DFT results

PBEsol ΔSCF on r²SCAN+rVV10 geometries gives an F atom (in F5Mo; bonded to Mo; F-Mo 1.88 Å; one of 4 alike) of reacted MoF6 (split into F5Mo (on O) and F (on Hf)) on aminated monoclinic HfO2(001), with 3.8 bridging NH2 and 3.8 bridging OH per nm² (coverage 0.95 per nm²) (remark: not checked against measurements; the surface is metastable, as it has a lower form; other products may be lower) a F 1s core-level shift (CLS) from the line of F bound to Mo in gas-phase MoF₆ of -3.76 eV. PBEsol ΔSCF on r²SCAN+rVV10 geometries predicts that an F atom (bonded to Si, and to Ta of the surface; one of 3 alike) of intact adsorbed SiF4 on distorted form of the adsorbate-free c-TaN(100) surface (surface concentration Γ = 0.65 nm⁻²) (remark: not checked against measurements; the thin slab distorts; the surface is metastable, as it has a lower form; partly dissociated, with a bond stretched by over 18%; the slab is probably too thin, so it may be 0.4 eV off) has a ΔBE(F 1s) vs. F bonded to Si in SiF₄(g) (adsorbate-free surface work function Φ added) of -5.25 eV.